formula, case, functional, elastic strain energy [meV atom⁻¹], shear stress τ [GPa]
orthorhombic inverse perovskite Sr₃SiO, [100]–[010] shear strain: +0.75%, PBEsol, 0.163, 0.280